1. gas-phase reaction W((CH3)3CN)2(N(CH3)2)2 → W((CH3)3CN)(N(CH3)2)2 + (CH3)3CN: a collision-limit estimate on PBE0-D3(BJ) with Lindemann falloff (remark: not checked against measurements; a species has a lower, rearranged form; the products need a change of spin) log10 of an upper bound on the rate constant in s⁻¹ (300 °C, in 100 Pa of N2) -26.6
2. one germanium atom incorporated in MnP-type RhSi at the rhodium lattice site 0.5 Å below the (011) surface terminated by silicon, axis convention b < a < c, Ge relaxes away from the substitutional site: BEEF-vdW on rescaled rev-vdW-DF2 geometries (remark: the same calculation in rev-vdW-DF2 missed its lab check on pure metals; metastable, as the impurity lies lower away from the site) substitution energy (Ge taken from solid Ge, Rh returned to solid Rh) 1.69 eV
3. low-density a-InGaZnO4 (ρ = 4.75 g/cm³), In atom (neighbours O at 2.07, 2.09, 2.15, 2.16 and 2.25 Å; nearest metal Ga at 2.98 Å; 2.73 Å from the defect) at an O vacancy holding two H (charge +1; as two H on metals; the missing O was bonded to 1 In and 3 Zn; nearest metals Zn at 1.8 Å, In at 2.0 Å, Zn at 2.1 Å, Zn at 3.0 Å and Zn at 3.1 Å): LAK on r²SCAN geometries (remark: a learned potential made the glass; the structure isn't a minimum in HSE06; this form is never the stable one in HSE06) net s spin on the atom (in its PAW sphere) -0.002 electrons, net p spin on the atom (in its PAW sphere) -0.002 electrons, net d spin on the atom (in its PAW sphere) 0.001 electrons
4. sinoite (Si2N2O), V_O–V_O, lowest-energy configuration for each charge state: hybrid DFT (HSE06) (remark: its two charges lie on unlike sites or axes; not checked against measurements) transition level above valence band (+2/0) 1.30 eV, pressure coefficient of the transition level's height above the valence band (+2/0) -37 meV/GPa, pressure coefficient of the transition level's depth below the conduction band (+2/0) 95 meV/GPa
5. the reaction Rh(CH3C(O)CHC(CH2)O)(cod)* → Rh(cod)* + CH3C(O)CHC(CH2)O* on Rh(211), cod: 1,5-cyclooctadiene: harmonic transition-state theory on optB88-vdW//rev-vdW-DF2 (remark: the same calculation in rev-vdW-DF2 missed its lab check on barriers) log10 of the forward rate constant in s⁻¹ (200 °C) 5.6, log10 of the forward rate constant in s⁻¹ (300 °C) 6.9, log10 of the forward rate constant in s⁻¹ (400 °C) 7.8, log10 of the backward rate constant in s⁻¹ (300 °C, per site at unit coverages) 2.0
6. a-Si3N4 with 4.3 NH2/nm² and 4.3 NH/nm², reaction [C3H6Cl2Si]H* + RuO4 → [C3H6Cl2Si]ORuO2(OH)* at a full inhibitor layer of trichloro(propyl)silane (bound by Si(nPr)Cl3 + H* → SiC3H7Cl2* + HCl; 2.6 per nm²), at a gas pressure of 10 Pa, in a 1.16 nm² simulation cell: transition-state theory on HSE06-D3(BJ)//r²SCAN+rVV10 (remark: not checked against measurements; its edge-sharing tetrahedra may be unusually reactive; its electronic state is in doubt; one patch of a glass that a learned potential made; the slab has a lower form; with estimated vibrations) log10 of the net rate per site in s⁻¹, ignoring competing reactions (150 °C) -6.7, log10 of the net rate per site in s⁻¹, ignoring competing reactions (250 °C) -5.3, log10 of the net rate per site in s⁻¹, ignoring competing reactions (350 °C) -4.3
7. atomic N overlayer on the Al-terminated γ-TiAl(110) surface, surface cell area 1.37 nm²: rev-vdW-DF2 (remark: the surface itself rearranges; may be far too high, as forms that rebuild the surface were set aside) work function (14.6 per nm²) 3.92 eV
8. amorphous In-Ga-Zn oxide (In:Ga:Zn = 2:1:2), 11 O atoms (those within 4 Å of the defect) at an O vacancy holding one H (charge +1; as H on metal; the missing O was bonded to 3 In and 1 Ga; nearest metals Ga at 1.8 Å, In at 2.4 Å, In at 2.5 Å, In at 2.5 Å and Ga at 3.6 Å): DFT (r2SCAN) (remark: not checked against measurements; a learned potential made the glass; without the cell's charged background, about 0.2 eV higher per unit of positive charge) mean initial-state O 1s binding-energy shift (relative to the same atoms without the defect) 0.19 eV